Relaxed structures from a DFT study of the reaction O-Zr(C5H5)(NMe2)2* + H2O → O-Zr(C5H5)(NMe2)(OH)* + HNMe2 (co-reactant's ligand exchange; following O-H* + ZrCp(NMe2)3 → O-Zr(C5H5)(NMe2)2* + HNMe2; the grafted Zr is bonded to one O and one OH of the surface) on hydroxylated hexagonal La2O3(0001), with 10.0 OH per nm²

They can include metastable forms and reference structures, such as a clean host or a free molecule. Learned potentials proposed many of the starting structures, and made any amorphous part.

A slab (C7H23La36NO61Zr), relaxed in r2SCAN+rVV10 with the first 45 atoms held:
129
Lattice="11.7859 0 0 -5.893 10.2069 0 0 0 30" pbc="T T F"
O 1.963 1.134 6
O 5.892 1.134 6
O 9.82 1.134 6
O -0.001 4.536 6
O 3.927 4.536 6
O 7.856 4.536 6
O -1.966 7.938 6
O 1.963 7.938 6
O 5.892 7.938 6
La -0.001 2.267 6.603
La 3.928 2.267 6.603
La 7.856 2.267 6.603
La -1.965 5.67 6.603
La 1.963 5.67 6.603
La 5.892 5.67 6.603
La -3.93 9.072 6.603
La -0.001 9.072 6.603
La 3.928 9.072 6.603
O 3.926 0 8.106
O 7.855 0 8.106
O 11.784 0 8.106
O 1.962 3.402 8.106
O 5.891 3.402 8.106
O 9.82 3.402 8.106
O -0.002 6.805 8.106
O 3.926 6.805 8.106
O 7.855 6.805 8.106
La 1.96 1.131 9.585
La 5.888 1.131 9.585
La 9.817 1.131 9.585
La -0.005 4.533 9.585
La 3.924 4.533 9.585
La 7.853 4.533 9.585
La -1.969 7.936 9.585
La 1.96 7.936 9.585
La 5.888 7.936 9.585
O -0.004 2.265 10.241
O 3.924 2.265 10.241
O 7.853 2.265 10.241
O -1.968 5.668 10.241
O 1.96 5.668 10.241
O 5.889 5.668 10.241
O -3.933 9.07 10.241
O -0.004 9.07 10.241
O 3.924 9.07 10.241
O 5.895 7.911 11.946
O 1.895 1.144 12.028
O 5.869 1.074 12.033
O 9.887 1.176 12.021
O 3.959 4.561 12.102
O 7.788 4.579 12.065
O -1.901 7.884 12.113
O 1.95 7.918 12.119
O -0.018 4.566 12.389
La 0.013 9.085 12.648
La 3.879 2.233 12.679
La 7.87 2.243 12.691
La 5.879 5.764 12.748
La -3.957 9.05 12.739
La 4.007 9.105 12.732
La -0.001 2.22 12.775
La -2.1 5.658 12.79
La 2.054 5.669 12.762
O 5.837 2.869 14.151
O 4.051 7.226 14.244
O 6.067 9.737 14.232
O 8.147 0.268 14.324
O 2.35 3.193 14.327
O -3.995 7.108 14.295
O 3.609 0.148 14.43
O 9.211 3.331 14.376
H 5.867 3.711 14.68
O 0.004 8.675 14.969
O 1.687 5.832 15.155
O -1.65 5.905 15.22
O -0.177 2.14 15.279
O 5.84 5.211 15.287
La 5.861 0.847 15.674
La 1.908 1.237 15.716
La 5.894 7.801 15.733
La -0.029 4.393 15.81
La 2.136 8.043 15.843
La 3.638 4.626 15.894
La 8.059 4.718 15.906
La -1.989 8.037 15.923
La 9.492 1.366 15.959
O 4.097 2.285 16.664
O 7.373 2.529 16.746
O 4.335 9.418 16.797
O -4.013 9.403 16.958
O 1.514 9.956 17.115
O 3.912 6.6 17.197
O -1.808 3.647 17.332
O 1.705 3.613 17.327
O -3.858 6.715 17.363
O 0.243 7.475 17.523
H 7.152 2.142 17.643
H 4.198 2.252 17.621
O -1.141 9.831 17.623
H -4.076 8.771 17.684
H 3.94 9.219 17.668
H 3.666 7.06 18.013
H -1.976 10.086 18.025
H 0.341 6.733 18.127
H -1.997 3.541 18.268
H 1.762 3.484 18.276
H 7.829 6.534 18.303
Zr 0.667 9.361 18.807
O 2.635 8.582 18.994
N 6.702 1.357 19.23
H 8.791 1.161 19.329
H 5.741 3.238 19.393
H 4.673 1.818 19.499
H 8.197 2.821 19.59
H -1.791 7.378 19.616
C 7.982 1.75 19.777
C 5.666 2.199 19.769
H 2.83 8.128 19.817
C -1.08 7.939 20.206
H 0.608 6.505 20.442
H -2.104 9.894 20.501
C 0.188 7.485 20.623
C -1.236 9.268 20.654
H 8.05 1.614 20.873
H 5.677 2.274 20.872
C 0.812 8.535 21.337
C -0.068 9.631 21.359
H 6.015 0.375 21.831
H 1.786 8.503 21.803
